Calculated properties

Task: estimate the PBEsol on rescaled r2SCAN geometries result for migration of the C interstitial in TiSi₂ (Fddd) (axes labelled so that c > b > a) (remark: not checked against measurements).
Answer: classical migration barrier in the [100] direction (no zero-point correction) 1.05 eV and activation energy for migration parallel to [100] including r2SCAN zero-point energy 1.03 eV

Q: What does RPBE on rescaled r2SCAN geometries give for migration of the Cl interstitial in NiSi (Pnma) (stable configuration: substitutional Cl on the Si sublattice plus the ejected Si atom) (remark: not checked against measurements; the small cell strains the interstitial, raising its energy; the small cell strains the saddle, raising its energy; an unconverged hop may be higher; a lower path may have been missed; reaching this path from the most stable site may cost more)?
A: The classical migration barrier in the [100] direction (no zero-point correction) is 1.45 eV and the activation energy for migration parallel to [100] including r2SCAN zero-point energy is 1.47 eV.